Calculated properties

Formula & Case & Method & Remark & Activation energy for defect diffusion (charge +1, 100–400 °C) [eV] & log10 of the diffusion prefactor in cm²/s (charge +1, 100 to 400 °C) \\
\hline
H interstitial in amorphous In-Ga-Zn-O (In:Ga:Zn = 3:1:2) & number of atoms: 168, sample index: 6 & HSE06 (relaxed in HSE06) + transition-state theory with r²SCAN prefactors & a learned potential made the glass; the activation energy is too high, to judge by measurements; the highest saddle's energy is only estimated; corrected for the glass's own relaxation & 1.07 & -2.2 \\